DFT results

At the r²SCAN+D4 level, LiNb2Se4 (P-3m1) shows a total magnetic moment per atom of 0.00 Bohr magnetons per atom. According to r2SCAN meta-GGA, tetragonal calcium tantalum hydride (CaTa2H6) (No. 139) has a total magnetic moment per atom of 0.00 Bohr magnetons per atom. According to r²SCAN+rVV10, orthorhombic scandium zirconium carbide (Sc3ZrC3) (No. 38) has a total magnetic moment per atom of 0.14 Bohr magnetons per atom. At the HSE06+D3 level, hexagonal cesium silver selenide (CsAgSe) (No. 194) shows a total magnetic moment per atom of 0.00 Bohr magnetons per atom. According to DFT-LDA, CaZnSi2 (Cmcm) has a total magnetic moment per atom of 0.00 Bohr magnetons per atom. At the r2SCAN meta-GGA level, hexagonal zirconium lead phosphide (Zr5Pb3P) (No. 193) shows a total magnetic moment per atom of 0.00 Bohr magnetons per atom. At the r²SCAN+rVV10 level, antifluorite Li2Te shows a total magnetic moment per atom of 0.00 Bohr magnetons per atom. At the r2SCAN meta-GGA level, Y2Au2Pb (P42/mnm) shows a total magnetic moment per atom of 0.00 Bohr magnetons per atom. At the r2SCAN meta-GGA level, double perovskite La2MgPtO6 shows a total magnetic moment per atom of 0.00 Bohr magnetons per atom. According to r2SCAN meta-GGA, tetragonal Na3AsS4 (No. 114) has a total magnetic moment per atom of 0.00 Bohr magnetons per atom. According to r²SCAN+D4, orthorhombic AgH2F3 (No. 71) has a total magnetic moment per atom of 0.00 Bohr magnetons per atom. According to r2SCAN meta-GGA, triclinic Rb3(CN)(N3)Br (No. 1) has a total magnetic moment per atom of 0.00 Bohr magnetons per atom. At the GGA-PBEsol level, tetragonal LuCu2Be2 intermetallic (No. 139) shows a total magnetic moment per atom of 0.00 Bohr magnetons per atom. At the r2SCAN meta-GGA level, cubic TcRhGa2 intermetallic (No. 225) shows a total magnetic moment per atom of 0.00 Bohr magnetons per atom. According to r²SCAN+rVV10, orthorhombic potassium thallium tantalum sulfide (K2TlTaS4) (No. 36) has a total magnetic moment per atom of 0.00 Bohr magnetons per atom. According to r²SCAN+rVV10, tetragonal lithium strontium bismuth telluride (LiSrBiTe) (No. 129) has a total magnetic moment per atom of 0.00 Bohr magnetons per atom. According to r²SCAN+rVV10, trigonal thallium lutetium sulfide (TlLuS2) (No. 164) has a total magnetic moment per atom of 0.00 Bohr magnetons per atom. At the HSE06 hybrid DFT level, hexagonal yttrium zinc nitride (YZn3N3) (No. 176) shows a total magnetic moment per atom of 0.00 Bohr magnetons per atom. According to r²SCAN+U, LiV2F6 (P42/mnm) has a total magnetic moment per atom of 0.56 Bohr magnetons per atom. At the r2SCAN meta-GGA level, trigonal sodium vanadium molybdenum oxide (NaVMoO6) (No. 143) shows a total magnetic moment per atom of 0.00 Bohr magnetons per atom. At the r2SCAN meta-GGA level, hexagonal lanthanum yttrium carbide (La3Y2C) (No. 194) shows a total magnetic moment per atom of 0.10 Bohr magnetons per atom. At the r2SCAN meta-GGA level, hexagonal Ca3Mg2AgPb3 intermetallic (No. 187) shows a total magnetic moment per atom of 0.00 Bohr magnetons per atom. According to r2SCAN meta-GGA, LiYMg2Sn2 (P-3m1) has a total magnetic moment per atom of 0.00 Bohr magnetons per atom. At the r²SCAN+rVV10 level, hexagonal rubidium magnesium bromide (RbMgBr3) (No. 194) shows a total magnetic moment per atom of 0.00 Bohr magnetons per atom. At the r²SCAN+rVV10 level, tetragonal magnesium aluminum telluride (MgAl2Te4) (No. 82) shows a total magnetic moment per atom of 0.00 Bohr magnetons per atom. At the r2SCAN meta-GGA level, rhombohedral radium barium titanium oxide (RaBaTi2O6) (No. 160) shows a total magnetic moment per atom of 0.00 Bohr magnetons per atom. According to r²SCAN+U, AgMnIO6 (R3) (remark: the magnetic order is undecided) has a total magnetic moment per atom of 0.33 Bohr magnetons per atom. At the r2SCAN meta-GGA level, rhombohedral lithium aluminum hydride (Li5Al6H4) (No. 166) shows a total magnetic moment per atom of 0.00 Bohr magnetons per atom. At the r2SCAN meta-GGA level, hexagonal scandium hafnium nitride (ScHfN2) (No. 194) (remark: the magnetic order is undecided) shows a total magnetic moment per atom of 0.05 Bohr magnetons per atom. At the BEEF-vdW level, orthorhombic SrPr4Pt5 intermetallic (No. 63) (remark: 4f moments left out) shows a total magnetic moment per atom of 0.00 Bohr magnetons per atom. According to r²SCAN+rVV10, tetragonal K2ZnGeSe4 (No. 82) has a total magnetic moment per atom of 0.00 Bohr magnetons per atom. According to r2SCAN meta-GGA, orthorhombic cesium hydride (CsH) (No. 63) has a total magnetic moment per atom of 0.00 Bohr magnetons per atom.